formula; space group; system; method; result
tetragonal ReBe₈Sn₃Si₄P₁₆; I4̄, tetragonal; -; r²SCAN; "largest atomic magnetic moment 0.43 μB; μ_0M_s 0.00 T; energy gain of the FM state over the most stable alternative spin configuration -24 meV per magnetic atom"
monoclinic BaSrGdNbO₆; P2₁, monoclinic; -; r²SCAN+rVV10; theoretical E_gap 3.46 eV
hexagonal Zr₅Pb₃; P6₃/mcm, hexagonal; (101̄2) face; r²SCAN; surface energy γ 1.37 J m⁻²
tetragonal NiZnAl₄; I4/mcm, tetragonal; -; r²SCAN; "density ρ 4.28 g cm⁻³; decomposition energy (negative if stable) 29 meV atom⁻¹; cohesive energy 3.66 eV per atom; electronic DOS g(E_F) 0.30 per eV per atom"
tetragonal Eu₂AuPb; P4/mmm, tetragonal; -; r²SCAN; "G-modulus 23 GPa; Young's modulus E 59 GPa"
monoclinic BaCa₃Ti₈F₄₀; Cm, monoclinic; (120) face; r²SCAN; surface energy γ 0.22 J m⁻²
cubic MgCd₃S₄; P4̄3m, cubic; -; r²SCAN; theoretical direct band gap 2.09 eV
LiCu7; Fm-3m; -; r²SCAN; "density ρ 8.17 g cm⁻³; decomposition energy (negative if stable) 8 meV atom⁻¹; cohesive energy 3.61 eV per atom; electronic DOS g(E_F) 0.29 per eV per atom"
tetragonal LiMgZr; P4/nmm, tetragonal; (001) face; the study of adsorption in HSE06 (starting from r²SCAN's structures); "hydrogen adsorption energy calculated with the HSE06 hybrid functional -0.59 eV; sulfur adsorption energy calculated with the HSE06 hybrid functional -3.14 eV; HSE06 adsorption energy difference ΔE_H* − ΔE_S* 2.55 eV"
rock-salt HfC; -; (100) face, slab: large; RPBE; "E_ads(H) from RPBE -0.39 eV; energy of adsorption of OH (GGA-RPBE) 0.02 eV; RPBE adsorption energy of H relative to that of OH -0.41 eV"
cubic ScZr₃O; Pm3̄m, cubic; -; r²SCAN; atomic volume 18.8 Å³ per atom
monoclinic Sr₄SeS₃; C2/m, monoclinic; -; r²SCAN+rVV10; ε_static (point-charge screening) 10.2
CoPt3; Pm-3m; (221) surface; r²SCAN+rVV10; E_vac − E_F 5.16 eV
orthorhombic Ba₂Sb₂O₇; Imma, orthorhombic; -; an optimally tuned hybrid with spin-orbit coupling; theoretical E_gap 3.67 eV
orthorhombic ScHf₃N; Pmn2₁, orthorhombic; dilute solid solution of tantalum; r²SCAN; "tantalum heat of solution 0.18 eV; enthalpy of solution of Ta at saturation 0.18 eV; V(cell with one Ta solute) − V(pristine cell) -5.4 Å^3"
T′-phase La₂CuO₄; -; (101) face; r²SCAN; surface energy γ 0.95 J m⁻²